| Formula | System | Method | Remark | ²H nuclear quadrupole coupling constant C_Q (mean absolute value, 18 sites) [MHz] | ²H quadrupole coupling e²qQ/h (C_Q), smallest magnitude among 18 sites [MHz] | Highest absolute value of C_Q(²H) across 18 sites [MHz] | Spread (1 s.d.) in the absolute value of the nuclear quadrupole coupling constant C_Q of ²H among 18 sites [MHz] | Mean magnitude of the nuclear quadrupole coupling constant C_Q of ²H over the 7 sites bonded to 1 In and 1 Zn [MHz] | ²H NQCC magnitude abs(C_Q), averaged over the 4 sites where it is bonded to 2 Zn [MHz] |
|---|---|---|---|---|---|---|---|---|---|
| amorphous In-Ga-Zn oxide (In:Ga:Zn = 5:1:3) | H on metal at an O vacancy holding one H (charge -1; with two electrons trapped on metals) | LAK on r2SCAN geometries | such values missed their lab check, which had only other elements; a learned potential made the glass; most sites may ionize in a larger cell; most sites are probably less stable than at charge +1 | 0.058 | 0.036 | 0.088 | 0.016 | 0.048 | 0.069 |